Computed values

Co8 Hf1 Mg3 in P3m1, neutral Hf-on-Co antisite (Hf_Co) (site 4 of 4), 36-atom cell
functional: r²SCAN
mean outward shift of the defect site's first shell of neighbours: 0.095 Å
largest shift of a host atom: 0.157 Å

2H-chromium disulfide, neutral Cr vacancy defect (Vac_Cr), 24-atom cell
functional: r2SCAN+rVV10
remark: doubtful
mean outward shift of the defect site's first shell of neighbours: 0.096 Å
largest shift of a host atom: 0.638 Å

La1 Rh1 Sn5 in P4/mmm, neutral Rh-on-La antisite (Rh_La), 28-atom cell
functional: r²SCAN
mean outward shift of the defect site's first shell of neighbours: -0.049 Å
largest shift of a host atom: 0.191 Å

Mg14 Sn1 Y1 in Amm2, neutral Mg vacancy defect (Vac_Mg) (site 4 of 7), 32-atom cell
functional: r²SCAN
mean outward shift of the defect site's first shell of neighbours: -0.009 Å
largest shift of a host atom: 0.140 Å